{"formula": "Ni(CO)4* on Al/Ni-terminated NiAl(110) precovered with 5.3 CH3/nm²", "case": "in-plane cell area 0.94 nm²", "xc": "rev-vdW-DF2", "remark": "the layer rearranges into a lower form than its reference", "net Bader charge of the adsorbate [e]": -0.05, "Δφ on adsorption [eV]": -0.07, "ω_max of the adsorbate (harmonic) [1/cm]": 2097}
{"formula": "SiClI2(ads) on the mixed Mo–Si termination of tetragonal MoSi2(110)", "xc": "rev-vdW-DF2", "net Bader charge of the adsorbate [e]": -0.49, "change in work function due to adsorption of one adsorbate per 1.25 nm² [eV]": 0.39, "ω_max of the adsorbate (harmonic) [1/cm]": 497}
{"formula": "SiH2I adsorbed on Ni/Si-terminated NiSi(111) precovered with 2.6 Si per nm²", "case": "1.16 nm² cell", "xc": "rev-vdW-DF2", "net Bader charge of the adsorbate [e]": 0.01, "Δφ on adsorption [eV]": -0.02, "ω_max of the adsorbate (harmonic) [1/cm]": 2155}
{"formula": "SiHF on W(110)", "xc": "rev-vdW-DF2", "net Bader charge of the adsorbate [e]": -0.46, "change in work function due to adsorption of one adsorbate per 1.14 nm² [eV]": 0.21, "ω_max of the adsorbate (harmonic) [1/cm]": 1607}